DFT results

compound, symmetry, system, functional, result
tetragonal Ge2SiN4, I-42d, "aluminum incorporated on the germanium sublattice, Al doping level: 25%", r²SCAN, lattice constant a 6.741 Å; unit cell dimension c 6.608 Å; mean dopant-site bond length (CN = 4) 1.854 Å; relative change in volume per atom 0.362 %
orthorhombic hafnium titanium aluminum nitride (HfTi2AlN), Cmcm, "neutral vacant titanium site, 30-site supercell, all Δμ = 0 relative to the elemental phases", PET-OMat-S (machine-learned potential), E_f 3.3 eV
monoclinic Co-Ag-Ru compound CoAgRu, P2/m, -, r²SCAN, density of states within about 0.4 eV of the Fermi energy 0.837 states/eV per atom; spin polarization near EF -18.68 %; maximum spin magnetic moment on a single atom 2.164 Bohr magnetons
monoclinic Nb-W-Mo compound Nb8W2Mo, C2/m, -, PBEsol, average volume per atom 17 Å³ per atom